Simulation summary

| compound | symmetry | system | method | lowest optical phonon at the zone centre (negative if imaginary) [cm⁻¹] |
|---|---|---|---|---|
| V<sub>2</sub>MoCr | Fm-3m | uniaxial strain ε = -0.75% along [110] | r²SCAN | 241.9 |
| LiAgZnSiSe<sub>4</sub> | I-4 | - | HSE | 51.50 |